At the LC-ωPBE-D3(BJ)/SMD//B3LYP-D4 with no outer waters level, the aqueous conversion of [Al(C2H7O7P2)(H2O)4]²⁺ (octahedral, singlet, ligand bound by 2 phosphoryl O, protonated at alcohol O and phosphoryl O ×3) to [Al(C2H7O7P2)(H2O)5]²⁺ (octahedral, singlet, ligand bound by 1 phosphoryl O, protonated at alcohol O and phosphoryl O ×3) (balanced by liquid water; ligand, in any protonation state: 1-hydroxyethane-1,1-diphosphonate) (remark: not checked against measurements) shows a Gibbs energy change under standard-state conditions at 25 °C of 1.5 kJ/mol.
According to HISS, a ZrO2/SiO2 stack on a (001)-oriented silicon substrate, with SiO2 next to the silicon (interface 1, the upper (001) face of Si against SiO2) (remark: one small model of the interface; the same calculation in HSE06 missed its lab check) has a valence band edge of Si relative to that of amorphous SiO2 of 4.45 eV and a conduction band minimum of amorphous SiO2 relative to the Si conduction band minimum of 2.68 eV.
At the DFT (r2SCAN) level, an O atom (bonded to 2 In and 1 Zn; to 2 In, 1 Ga and 1 Zn without the defect; 1.68 Å from the defect) at an O vacancy holding one H (charge +1; as H on metal; the missing O was bonded to 3 In and 1 Zn; nearest metals In at 2.0 Å, In at 2.2 Å, Zn at 2.2 Å, In at 2.7 Å and In at 3.5 Å) in amorphous In-Ga-Zn oxide (In:Ga:Zn = 5:1:3) (remark: not checked against measurements; a learned potential made the glass; without the cell's charged background, about 0.2 eV higher per unit of positive charge; with the core hole its sign may differ) shows an initial-state O 1s binding energy relative to the average for oxygen in the defect-free film of 0.13 eV and an initial-state O 1s core-level binding energy shift relative to the same atom in the defect-free structure of 0.16 eV.
According to scalar-relativistic r2SCAN, the isolated neutral Ge–Mo diatomic system (spin-polarized (unrestricted), lowest state found) has a N↑ − N↓ at 1.3 Å separation of 4, a N↑ − N↓ at 1.4 Å separation of 4, a N↑ − N↓ at 1.5 Å separation of 4, a N↑ − N↓ at 1.6 Å separation of 4 and a N↑ − N↓ at 1.8 Å separation of 4.
According to r2SCAN on r2SCAN+rVV10 geometries, a surface Si atom (bonded to 4 O; 2.2 Å below the adsorbate-free surface's top heavy atom) beside reacted hexafluorobutadiene (split into C5H3F5 (with CH3 from the slab, with no bond to the surface) and F (on Si)) on amorphous SiO2 with a surface Si-CH3 density of 4.1 nm⁻² (adsorbed at a surface density of 0.69 × 10¹⁴ per cm²) (remark: one small patch, and a learned potential made the glass; other products may be lower) has a ground-state Bader charge of Si of 3.22 e and a Bader charge of Si with the core hole (hole charge included) of 3.48 e.
At the DFT (r2SCAN) level, Al on Zr's site next to interstitial F in monoclinic ZrO2 in P21/c (charge -2, on the O site with 3 Zr at 2.05 to 2.16 Å) (remark: such values missed their lab check, which had only other elements) shows an initial-state ΔBE(Zr 3d) vs. defect-free crystal (single atom at r = 2.0 Å from defect center) of -0.16 eV, an initial-state ΔBE(Zr 3d) vs. defect-free crystal (single atom at r = 2.1 Å from defect center) of -0.26 eV, an initial-state ΔBE(Zr 3d) vs. defect-free crystal (single atom at r = 3.4 Å from defect center) of -0.05 eV and an initial-state ΔBE(Zr 3d) vs. defect-free crystal (single atom at r = 3.9 Å from defect center) of -0.27 eV.
At the HSE06 on r2SCAN+rVV10 geometries level, the polar Pca2₁ phase of ZrO2 with 6.25 cat.% Ti (epitaxially strained to the (111) plane of the polar phase at 0% biaxial strain, in its own lowest-energy orientation, single Zr30Ti2O64 SQS) (remark: not checked against measurements) shows a calculated E_gap (counting any defect levels) of 4.69 eV.
According to ωB97M-V/C-PCM//B3LYP-D4, OH⁻-induced Si–Si cleavage of Si(OH)3-SiH3 in water (cluster model for Si) (explicit solvation by 2 further H2O, 1 mol dm⁻³ etchant, by an associative mechanism) (remark: this method missed its lab check) has a Gibbs energy of activation at 25 °C taken as the largest increase from the reactants or any preceding minimum of 43.8 kJ/mol and a log10 k (Eyring, per bond, k in s⁻¹, 25 °C, 1 M etchant) of 5.1.
At the DFT (r2SCAN) level, Re on Pt's site at the intrinsic stacking fault on (111) in Pt in Fm-3m (remark: this method missed its lab check) shows a change in fault energy per 1% of sites, estimated for a dilute random solid solution of -4.0 mJ/m².
At the optB88-vdW//rev-vdW-DF2 level, CO2(ads) → CO(ads) + O(ads) on Al-terminated Al3Ta(110) (remark: the same calculation in rev-vdW-DF2 missed its lab check; the saddle has no imaginary mode on a rigid slab) shows an E_TS − E_IS, with the adsorbed reactant as initial state of 0.15 eV and a TS energy vs. gas-phase reactant of -0.88 eV.
According to r2SCAN molecular dynamics, a recoiling Si atom in SiC in P63mc (4H polytype, on one of the polytype's inequivalent sites, bonded to 4 C, 192-atom cell at 0 K, kicked along [1 -0.01 -0.99 -0.23], 4° from pointing at a bonded neighbour, on a line that passes 0.1 Å from the C atom 1.9 Å ahead) (remark: not checked against measurements; from the kinematics of one head-on collision with a free atom) has a minimum xenon ion kinetic energy to reach the recoil threshold for any stable defect of 33.9 eV and a threshold electron energy for any lasting knock-on damage of 209 keV.
At the B2GP-PLYP-D3(BJ)//ωB97X-D3(BJ) level, gaseous MgO (name: magnesium monoxide) (remark: not checked against measurements) shows a vertical ionisation energy (VIE) of 7.70 eV, an adiabatic ionisation potential (AIP) of 7.68 eV, an adiabatic electron affinity of 1.37 eV and an anion VDE of 1.39 eV.
At the DFT-PBEsol level, SrTiO3 (perovskite, 4 f.u. cell, 1 Sc in place of Ti, 1 F in place of O) (lowest-energy configuration found, zero stress, space group P1, pseudocubic axes with a ≤ b ≤ c) (remark: the same calculation in PBEsol on the r2SCAN+rVV10 structure missed its lab check) shows a clamped-ion permittivity ε_∞,a of 5.50, a high-frequency relative permittivity ε_∞ in the b direction of 5.00 and an optical permittivity ε_∞ along c of 5.43.
According to HISS, F on O's site in amorphous In-Ga-Zn oxide (In:Ga:Zn = 1:4:1) (mean over sites, Fermi level at the conduction band minimum, against ½F2 and ½O2) (remark: a learned potential made the glass; not checked against measurements; some of its traps are shallow in r2SCAN, and may ionise in a larger cell) has a defect formation energy E^f[X^q] for q = -1 of 0.30 eV.
At the ωB97M(2)//PBE0-D3(BJ) level, the gas-phase reaction SeHPh → Se + C6H6 (remark: not checked against measurements) shows a heat of reaction at 298 K (ΔH, negative if exothermic) of 158.7 kJ/mol.
At the r2SCAN-D4//ωB97X-D3(BJ) level, an intermediate of the gas-phase ligand exchange NbBr5 + AlI3 → NbBr4I + AlBrI2 (singlet, with both the old and the new bonds) (remark: not checked against measurements) shows a H(298 K) − ΣH(free reactants, 298 K) of -69.3 kJ/mol.
According to r2SCAN + Boltzmann transport with a constant mean free path, cubic La3Al in Pm-3m (geometry optimized at the r²SCAN level) (remark: this method missed its lab check; the lattice has imaginary phonons at 295 K in one or more functionals) has a normal Hall coefficient at 295 K (low field, negative for n-type conduction) of -1.04 ×10⁻¹⁰ m³/C.
At the HSE06 ΔSCF on r2SCAN geometries level, a Zn atom (with a share of the trapped electrons; neighbours O at 1.94, 1.98 and 2.06 Å; nearest metal In at 2.85 Å; 4.37 Å from the defect) at interstitial H (charge -1; as a hydroxyl; nearest metals Zn at 2.3 Å, Zn at 2.4 Å, Zn at 2.4 Å, Zn at 2.5 Å and In at 2.8 Å) in indium zinc oxide (amorphous, 1 In per 5 Zn) (remark: not checked against measurements; a learned potential made the glass; it may ionize in a larger cell; metals trap two of the electrons, and in HSE06 such forms are almost never as stable as charge +1; without the cell's charged background, about 0.2 eV higher per unit of positive charge) shows an E_B(Zn 2p) − ⟨E_B(Zn 2p, defect-free film)⟩ of -0.16 eV.
According to r2SCAN+rVV10, the reaction HfCl4 → HfCl3* + Cl* (dissociative adsorption) on bare Si(100)-p(2×2), buckled-dimer reconstruction (cell cross-section 1.18 nm² parallel to the surface) has a new Hf-Si bond length in the product of 2.65 Å and a new Cl-Si bond length in the product of 2.08 Å.
According to RPBE//rev-vdW-DF2, *Ta(NH3)F4 → *Ta(NH2)(HF)F3 on ε-TaN(10-11) (N-terminated) (remark: only an estimate, as no saddle converged) has an E_TS − E_IS, with the adsorbed reactant as initial state of 2.14 eV.
At the DFT (r2SCAN) level, a Zn atom (bonded to 4 O; 2.69 Å from the defect) at an O vacancy holding two H (charge +2; as one H on metal and a hydroxyl; the missing O was bonded to 2 In and 2 Zn; nearest metals In at 2.2 Å, In at 2.6 Å, Zn at 2.7 Å, Zn at 3.0 Å and In at 3.8 Å) in amorphous In-Ga-Zn oxide (In:Ga:Zn = 2:1:2) (remark: not checked against measurements; a learned potential made the glass; the structure isn't a minimum in HSE06; without the cell's charged background, about 0.2 eV higher per unit of positive charge; with the core hole its sign may differ) shows an initial-state Zn 1s binding energy relative to the average for zinc in the defect-free film of 0.51 eV and an initial-state Zn 1s core-level binding energy shift relative to the same atom in the defect-free structure of 0.46 eV.
At the LAK on r2SCAN geometries level, an O atom (bonded to 2 Ga and 2 Zn; 3.79 Å from the defect) at an O vacancy holding two H (charge +2; as one H on metal and a hydroxyl; the missing O was bonded to 2 In, 1 Ga and 1 Zn; nearest metals Ga at 1.7 Å, In at 2.2 Å, Zn at 2.6 Å, In at 2.7 Å and Ga at 3.7 Å) in a-In–Ga–Zn–O with cation ratio In:Ga:Zn = 1:3:2 (remark: such values missed their lab check; a learned potential made the glass) shows a ¹⁷O quadrupole coupling constant (C_Q) of 2.74 MHz.
At the BEEF-vdW on rescaled rev-vdW-DF2 geometries level, the RuAl(110) slab with one Pt atom substituted at the Al site 4.2 Å below its Al/Ru-terminated surface (remark: the same calculation in rev-vdW-DF2 missed its lab check on pure metals) shows an E_sub (Pt replacing Al, solid Pt and Al as references) of 1.81 eV.
According to r2SCAN+rVV10, Ta-doped polar orthorhombic (Pca2_1) ZrO2 with Ta on 12.5% of the cation sites and compensating vacancies on 3.12% of the cation sites (unstressed, one Zr27Ta4O64 special quasi-random structure, single-domain, long axis labelled 1, positive 3 along the polarization relative to the fluorite parent phase) (remark: not checked against measurements) has a piezoelectric tensor component e33 of -1.91 C m⁻², a piezoelectric tensor component e31 of -1.94 C m⁻², a piezoelectric tensor component e32 of -1.92 C m⁻², a piezoelectric tensor component e15 of -0.25 C m⁻² and a piezoelectric tensor component e24 of 0.84 C m⁻².